Computed values

According to r2SCAN+rVV10, orthorhombic Ni2Si(001) on trigonal SnSe2(0001) has a shortest film–substrate distance of 2.34 Å and an interface dipole (ID) of -0.821 eV.
According to r2SCAN+rVV10, Fm-3m Ag(110) on Fm-3m SrF2(110) has a shortest film–substrate distance of 2.49 Å and an interface dipole (ID) of 1.58 eV.